compound, symmetry, method, remark, magnetic moment [μB per atom]
Hf2CoCu, Fm-3m, GGA-PBE, -, 0.00
LaThAsN4, P21, r²SCAN+rVV10, -, 0.00
K2GdF5, I4mm, r²SCAN+rVV10, -, 0.88
Ti4InC3, P63/mmc, r²SCAN, -, 0.00
Sr3Ga2P4, C2/c, r²SCAN, -, 0.00
CrVI2Br2, C2/c, r²SCAN+U+rVV10, -, 0.00
Ga2O3, P21/m, r²SCAN+U, -, 0.00
CsRbPd2F6, P63/mmc, r²SCAN+rVV10, -, 0.00
CsTl2TaTe4, I-42m, r²SCAN+rVV10, -, 0.00
Pt4AlSi, P4/mmm, r²SCAN, -, 0.00
K2NaTlAs2, Ibam, HSEsol, -, 0.00
PmAu5Zn, I-4m2, r²SCAN, 4f moments left out, 0.00